Simulation summary

## Ca2YTcO6 (P2_1/c, #14)
DFT (r2SCAN) results
enthalpy of formation: -2.9 eV/atom